Formula	System	Functional	Remark	Bond dissociation energy at 0 K [eV]
unimolecular decomposition of SiClBr2(g) to SiClBr(g) and Br(g)	-	ωB97M-V//ωB97X-D3(BJ)	not checked against measurements	1.97
vapor-phase CHF=CF splitting into neutral C2F2 and H fragments	parent molecule: 1,2-difluorovinyl radical	B2GP-PLYP-D3(BJ)//ωB97X-D3(BJ)	not checked against measurements	2.63
the gas-phase dissociation GaCl2(OH) → GaCl2 + OH	-	r2SCAN-D4//ωB97X-D3(BJ)	not checked against measurements	4.08
unimolecular decomposition of ZrClBr(g) to ZrCl(g) and Br(g)	-	r2SCAN-D4//ωB97X-D3(BJ)	not checked against measurements; a ground state's spin is unsure	4.65
gas-phase dissociation Ti(NH2)(NMe2) → Ti(NMe2) + NH2	-	r2SCAN-D4//ωB97X-D3(BJ)	not checked against measurements; a structure keeps a stray imaginary mode; a ground state's spin is unsure	4.01
gas-phase dissociation Sn(iPr)(NMe2)3 → Sn(iPr)(NMe2)2 + NMe2	-	r2SCAN-D4//ωB97X-D3(BJ)	not checked against measurements	2.06
vapor-phase CF3OCF=CF2 splitting into neutral CF2OCFCF2 and F fragments	parent molecule: perfluoro(methyl vinyl ether)	PBE0-D3(BJ)//ωB97X-D3(BJ)	not checked against measurements	5.29
gas-phase MoBr(CO) fragmentation yielding MoBr and CO	-	r2SCAN-D4//ωB97X-D3(BJ)	not checked against measurements	1.65
unimolecular decomposition of CFClI2(g) to CFClI(g) and I(g)	-	B2GP-PLYP-D3(BJ)//ωB97X-D3(BJ)	not checked against measurements	1.82
gas-phase dissociation Si(iPr)F3 → Si(iPr)F2 + F	-	ωB97M-V//ωB97X-D3(BJ)	not checked against measurements	7.03
gas-phase dissociation Ni(MeCp)H → Ni(MeCp) + H	-	r2SCAN-D4//ωB97X-D3(BJ)	not checked against measurements	3.21
unimolecular decomposition of Ga(O)H(g) to GaO(g) and H(g)	-	r2SCAN-D4//ωB97X-D3(BJ)	not checked against measurements	2.94
loss of the allyl radical from gaseous Zn(C3H5)	-	CCSD(T)//ωB97X-D3(BJ)	not checked against measurements	0.15
unimolecular decomposition of ZrCl2(OH)2(g) to ZrCl(OH)2(g) and Cl(g)	-	ωB97M-V//ωB97X-D3(BJ)	not checked against measurements	5.05
unimolecular decomposition of CH2F2(g) to CHF2(g) and H(g)	-	ωB97M-V//ωB97X-D3(BJ)	not checked against measurements	4.29
gas-phase dissociation BMe2(OtBu) → BMe2 + OtBu	-	PBE0-D3(BJ)//ωB97X-D3(BJ)	not checked against measurements	5.54
gas-phase dissociation LaCl3(OMe2) → LaCl2(OMe2) + Cl	-	B2GP-PLYP-D3(BJ)//ωB97X-D3(BJ)	not checked against measurements	5.58
gas-phase dissociation Te(NMe2)(OH) → Te(OH) + NMe2	-	PBE0-D3(BJ)//ωB97X-D3(BJ)	not checked against measurements	1.90
the gas-phase dissociation Ru(dmbd)(CO)2 → Ru(CO)2 + dmbd	dmbd: 2,3-dimethylbutadiene	B2GP-PLYP-D3(BJ)//ωB97X-D3(BJ)	not checked against measurements	2.93
gas-phase dissociation ZnEt2 → ZnEt + C2H5	-	CCSD(T)//ωB97X-D3(BJ)	not checked against measurements	2.92
gas-phase dissociation TeMe(vinyl) → Te(vinyl) + CH3	-	ωB97M-V//ωB97X-D3(BJ)	not checked against measurements	2.20
the gas-phase dissociation MePO3H2 → CH3PO2OH + H	parent molecule: methylphosphonic acid	r2SCAN-D4//ωB97X-D3(BJ)	not checked against measurements	4.42
unimolecular decomposition of HfF3(g) to HfF2(g) and F(g)	-	r2SCAN-D4//ωB97X-D3(BJ)	not checked against measurements; the spin-orbit correction may lower a closed shell slightly too much	6.95
gas-phase BCl(OH2) fragmentation yielding BCl and H2O	-	B2GP-PLYP-D3(BJ)//ωB97X-D3(BJ)	not checked against measurements	0.11
the gas-phase dissociation ZrFCl → ZrCl + F	-	B2GP-PLYP-D3(BJ)//ωB97X-D3(BJ)	not checked against measurements; a ground state's spin is unsure	6.89
the gas-phase dissociation PbCl2 → PbCl + Cl	-	r2SCAN-D4//ωB97X-D3(BJ)	not checked against measurements	3.45
unimolecular decomposition of AlF2Br(g) to AlFBr(g) and F(g)	-	PBE0-D3(BJ)//ωB97X-D3(BJ)	not checked against measurements	6.30
the gas-phase dissociation SiHClI → SiHCl + I	-	PBE0-D3(BJ)//ωB97X-D3(BJ)	not checked against measurements	2.15
the gas-phase dissociation CoCl2(SMe2) → CoCl(SMe2) + Cl	-	ωB97M-V//ωB97X-D3(BJ)	not checked against measurements	3.62
gas-phase dissociation ZnMe(SH) → ZnMe + SH	-	ωB97M-V//ωB97X-D3(BJ)	not checked against measurements	3.72
gas-phase dissociation Ta(NEt)H3 → Ta(NEt)H2 + H	-	ωB97M-V//ωB97X-D3(BJ)	not checked against measurements	3.42
gas-phase dissociation WO2(OMe) → WO(OMe) + O	-	ωB97M-V//ωB97X-D3(BJ)	not checked against measurements	7.14